Computed values

compound  symmetry  case  method  remark  result
WZnMg2O6  R3  Au-on-Mg substitution (site 2 of 2), 1 in 8  HSE06 hybrid DFT  -  calculated largest gap near E_F 1.817 eV; calculated E_LUMO − E_HOMO 0.000 eV; total spin moment per cell 1 μ_B; maximum atom-resolved spin moment 0.544 μ_B
SnFeLaSrO6  Pc  Mn-on-Fe substitution, 1 in 4  DD-RSH-CAM  not the ground state; doubtful  calculated largest gap near E_F 4.214 eV
Fr2AsP2  Fmmm  neutral Fr monovacancy (8-fold site), 30-atom cell  vdW-DF2  doubtful: the moment doesn't fit the electron count, so bands are partly filled on this k-mesh  calculated largest gap near E_F 0.634 eV; calculated E_LUMO − E_HOMO 0.000 eV
c-Na3PSe4  -  Te-on-Se substitution, 1 in 16  GGA-PBEsol  -  calculated largest gap near E_F 0.867 eV; calculated E_LUMO − E_HOMO 0.867 eV